Simulation summary

formula; space group; case; functional; remark; result; experiment
Mo3WSe8; Imm2; +3.6% biaxial strain in the (010) plane; PBE+D3(BJ); -; "direction-averaged hole mass mh (harmonic mean) 0.732 m_e; strain energy 32.72 meV atom⁻¹; half-trace of the in-plane stress tensor (compression negative) 7.077 GPa"; -
cubic pyrochlore Y2Ge2O7; -; -; PBE; -; direction-averaged hole mass mh (harmonic mean) 1.570 m_e; -
SnGeO4; Pnc2, No. 30; ε_biax = +3% in the (001) plane; revTPSS; doubtful; direction-averaged hole mass mh (harmonic mean) 1.724 m_e; -
Pb2CaI6; P3m1, No. 156; -; LDA; -; direction-averaged hole mass mh (harmonic mean) 0.849 m_e; -
P2Se3; -; two-dimensional crystal, in-plane uniaxial ε = -1%, ⊥ shortest lattice translation; PBE; doubtful: it relaxed to a cell whose proportions differ from the given one's by over 8%; "direction-averaged hole mass mh (harmonic mean) 3.461 m_e; strain energy 0.391 meV atom⁻¹; uniaxial stress as force per unit width (positive for tension) -0.227 N/m"; -
La2ScAlO6; C2/m, No. 12; -; r2SCAN+rVV10; -; direction-averaged hole mass mh (harmonic mean) 1.450 m_e; -
K3Cu3As2; R-3m, No. 166; ε_biax = +3% in the (0001) plane; r²SCAN; -; "direction-averaged hole mass mh (harmonic mean) 0.875 m_e; strain energy 5.201 meV atom⁻¹; half-trace of the in-plane stress tensor (compression negative) 1.153 GPa"; -
HfZrTiSiO8; P2, No. 3; ε_biax = -1% in the (100) plane; LDA; doubtful; direction-averaged hole mass mh (harmonic mean) 2.605 m_e; -
MgZn7S6Se2; P3m1, No. 156; -; r2SCAN+rVV10; -; direction-averaged hole mass mh (harmonic mean) 0.448 m_e; -
CaPbSn2O6; Amm2, No. 38; -; PBE; doubtful; direction-averaged hole mass mh (harmonic mean) 1.214 m_e; -
Ge2CO6; C222, No. 21; constrained to the Si2CO6 lattice; r²SCAN; doubtful; direction-averaged hole mass mh (harmonic mean) 3.136 m_e; -
HfTiZr2O8; Immm; -; PBE; doubtful; direction-averaged hole mass mh (harmonic mean) 2.236 m_e; -
WMoS4; Cm, No. 8; -; PBE+D3(BJ); -; direction-averaged hole mass mh (harmonic mean) 0.663 m_e; -
tetragonal PbTiO3; P4mm, No. 99; +2% (110) biaxial strain, out-of-plane dimension fixed; PBEsol; -; "direction-averaged hole mass mh (harmonic mean) 0.525 m_e; strain energy 6.628 meV atom⁻¹; half-trace of the in-plane stress tensor (compression negative) 4.051 GPa"; -
KAu3S2; C2/m; -; PBEsol; doubtful; direction-averaged hole mass mh (harmonic mean) 1.764 m_e; -
21R-SiC; -; -; PBE+D3(BJ); -; direction-averaged hole mass mh (harmonic mean) 0.635 m_e; SiC (α, P63mc): hole mass = 1 m_e (weighted average)